First-principles data

| Crystal | Symmetry | Functional | Near-Fermi-level density of states (DOS, window half-width ≈ 0.4 eV) [states/eV per atom] |
|---|---|---|---|
| Ti2ZrN3 | Immm, No. 71 | rSCAN | 0.417 |